First-principles data

- monoclinic hafnium oxide (P21/c, No. 14), point defect Pb_Hf, q = -2: r2SCAN Bader charge of O (one atom 2.2 Å from the defect's centre) -1.27 e, Bader charge of O (one atom 2.3 Å from the defect's centre) -1.26 e, Bader charge of O (mean over 2 atoms 2.4 Å from the defect's centre) -1.29 e, Bader charge of O (mean over 3 atoms 2.5 Å from the defect's centre) -1.33 e, Bader charge of Hf (one atom 3.3 Å from the defect's centre) 2.62 e, Bader charge of Hf (mean over 5 atoms 3.5 Å from the defect's centre) 2.64 e
- low-cristobalite SiO2 (101) facet terminated by single silanols at 4.9/nm², surface O atom (bonded to Si, and to Sn of the adsorbate; level with the adsorbate-free surface's top heavy atom) beside reacted Sn(iPr)(NMe2)3 (turned into C9H27N3Sn (with H2 from the slab, on O)), θ = 0.61 nm⁻²: r2SCAN on r2SCAN+rVV10 geometries (remark: other products may be lower) Bader charge of O (ground state) -1.50 e, Bader charge of O (with the core hole, counting its charge) -0.86 e
- α-Al2O3 (R-3c), Pb on Al's site, charge -1: r2SCAN Bader charge of O (mean over 3 atoms 2.2 Å from the defect's centre) -1.60 e, Bader charge of O (mean over 3 atoms 2.5 Å from the defect's centre) -1.62 e, Bader charge of Al (mean over 4 atoms 3.0 Å from the defect's centre) 2.51 e, Bader charge of O (mean over 3 atoms 3.0 Å from the defect's centre) -1.68 e, Bader charge of Al (mean over 2 atoms 3.1 Å from the defect's centre) 2.51 e, Bader charge of O (mean over 2 atoms 4.3 Å from the defect's centre) -1.66 e